Ti4V3C2N5 (space group #2), neutral Ti-site vacancy (site 1 of 2), 28-atom simulation cell, with respect to the elemental phases; DFT (r2SCAN); defect formation enthalpy ΔHf: 3.79 eV
Ba2SrCaO4 (barium strontium calcium oxide) (space group #123); DFT-PBEsol; mean high-frequency relative permittivity: 4.123; polarization-averaged long-wavelength refractive index: 2.031
Ir-Co-Ni compound IrCo3Ni (space group #160), (11-20)-oriented surface, 3.8 Å thin film; DFT (LDA); total magnetic moment per atom: 1.19 μB/atom
V8AlGa3 (space group Immm); DFT-PBEsol; ΔHf: -0.22 eV atom⁻¹
V2Sn3S10 (space group C2/m); r2SCAN+D3(BJ); mean interlayer spacing ⟨d⟩: 5.813 Å
Si4C3Ge (space group #38), neutral Si-site vacancy (next to 2 C), 32-atom simulation cell, with respect to the elemental phases; DFT (r2SCAN) (remark: doubtful); defect formation enthalpy ΔHf: -0.26 eV
Mn-Fe-Co compound MnFe2Co2 (space group #156); DFT-PBEsol; ΔHf: 0.01 eV atom⁻¹
CaPb4Te5 (calcium lead telluride) (space group #87); hybrid DFT (HSE06); a-axis lattice constant: 10.28 Å; c-axis length: 6.491 Å; ρ_calc: 7.302 g/cm3; mean distance to the closest neighbouring atom: 3.228 Å; average distance between Te and its 6 nearest neighbours: 3.248 Å
Zr4IrRhCo2 (space group Amm2); hybrid DFT (HSE06); atomic volume: 17.2 Å³/atom
Ti3V2N4 (titanium vanadium nitride) (space group #12), (001)-oriented surface, 18.6 Å thin film; r2SCAN+D3(BJ)-ATM; surface formation energy: 3.00 J/m^2
NbMoN2 (niobium molybdenum nitride) (space group #51), neutral Mo-site vacancy, 32 atoms per supercell; DFT (r2SCAN); D(E) averaged from about 0.4 eV below to about 0.4 eV above EF: 0.369 states/eV per atom
SrTiN2 (space group P4/nmm), (100) surface, 5.8 Å film; hybrid DFT (HSE06); mean distance to the closest neighbouring atom: 2.039 Å; film thickness measured between the outermost atomic centers: 3.911 Å; minimum atomic pair distance r_min: 1.760 Å